Computed values

Within EAM (force field), Mg5Zr4 (#139) ((110) in-plane biaxial strain of +2%) is found to have a V/N of 22.2 Å^3/atom.